Computed values

The reaction NMe3 → C3H9N* (in which the surface's N-Si bond parts; NMe3 = trimethylamine) on amorphous Si3N4 with 4.3 NH2 and 4.3 NH per nm² (1.16 nm² cell) was studied in r2SCAN+rVV10 (remark: its edge-sharing tetrahedra may be unusually reactive; one patch of a glass that a learned potential made; other bonds change too; the slab has a lower form), where its newly formed N-Si bond length in the product equals 1.97 Å.
Within r2SCAN+rVV10, tetragonal (P42/nmc) ZrO$_2$:Gd with Gd at a cation-site fraction of 12.5% and compensating V_O at an O-site fraction of 3.12% (coherent with the (111) plane of the polar phase at -2% biaxial strain, in its own most stable orientation, one SQS supercell (Zr$_{28}$Gd$_4$O$_{62}$)) (remark: this method missed its lab check; the tetragonal cell is distorted, and is tetragonal only on average) is found to have an orientationally averaged static dielectric constant, clamped cell of 34.9, a static permittivity normal to the film at fixed strain, with its fourfold axis at about 55° to the film's normal of 40.6, a lowest principal static κ at fixed strain of 25.9, an ε$_2$^S (static, ε$_1$^S ≤ ε$_2$^S ≤ ε$_3$^S, principal values) of 35.7 and a largest principal static ε$_r$ at constant strain of 43.1.